## Co4MgGe6 (100) surface (space group I-42m, tetragonal), 9.1 Å film
DFT (PBEsol) results
work function: 4.55 eV

## AlPd7Ge2 (100) surface (space group I4/mmm, tetragonal), 8.0 Å film
HSE06 hybrid DFT results
work function: 4.68 eV

## GaPd4Y5 (110) surface (space group P4/mmm, tetragonal), 9.8 Å film
r2SCAN+SOC results
work function: 3.30 eV

## AuPd2RhMg4 (11-20) surface (space group R-3m, rhombohedral), 11.1 Å film
DFT (PBEsol) results
work function: 4.22 eV

## TaGeTe4, Bi substituting for Ge in a sheet, 1 in 6
DFT-LDA results
remark: doubtful: the cells may differ in a second way, such as a distortion that only some of them made, so their differences needn't come from the stated change
work function: 4.85 eV

## IrCuB (space group Fdd2), (100) surface, 8.6 Å film
r2SCAN meta-GGA results
work function: 5.04 eV

## eta-AuSn4 (space group Ccce), (010) surface, 5.9 Å film
SOGGA results
work function: 3.72 eV

## PtSbAs (space group P21/c), (100) surface, 12.5 Å film
BEEF-vdW results
work function: 4.95 eV

## TiMn2S4 (010) surface (space group Cm, monoclinic), 6.4 Å film
DFT-LDA results
work function: 5.23 eV

## In8Sr (100) surface (space group I4/mmm, tetragonal), 14.7 Å film
BEEF-vdW results
work function: 3.96 eV

## PdTa (100) surface (space group P4/nmm, tetragonal), 6.6 Å film
WC results
work function: 3.75 eV

## In3ZrHf2, (010) surface slab, about 13 Å thick ({110} on the underlying tetragonal axes)
rMS-RPBEl results
work function: 3.78 eV

## Ni2Sn3, (0001) film, about 11 Å thick, with Pd for the outermost Ni
SOGGA results
work function: 3.99 eV

## cementite-type Cr3C (001) surface, 8.9 Å film
HSE06 hybrid DFT results
work function: 4.56 eV

## NbTa10 (001) surface (space group C2/m, monoclinic), 7.1 Å film
DFT (PBEsol) results
work function: 3.89 eV

## In3Au2 (0001) surface (space group P63/mmc, hexagonal), 19.9 Å film
DFT (PBEsol) results
work function: 3.85 eV

## Co3Fe (100) surface (space group I4/mmm, tetragonal), 7.0 Å film
HSE06 hybrid DFT results
work function: 4.09 eV

## Ag8LaTe6 (10-11) surface (space group R-3, rhombohedral), 12.6 Å film
HSE06 hybrid DFT results
work function: 5.51 eV

## Ag3Y2Ba (110) surface (space group P4/mmm, tetragonal), 5.2 Å film
EV93 results
work function: 2.36 eV

## In2Pd (010) surface (space group Fddd, orthorhombic), 4.9 Å film
r2SCAN meta-GGA results
work function: 4.21 eV

## Sn2Te3 (space group R-3m, rhombohedral), 2D slab, 1 layer
rVV10 results
work function: 5.09 eV

## Pd5Au (space group C2/m), (010) surface, 16.6 Å film
HSE06 hybrid DFT results
work function: 4.75 eV

## Sb3Te2Se2 (010) surface (space group C2/m, monoclinic), 10.7 Å film
optB88-vdW results
remark: doubtful
work function: 4.51 eV

## AlBiS2 (space group P2/c), (001) surface, 11.8 Å film
r2SCAN meta-GGA results
remark: doubtful
work function: 4.49 eV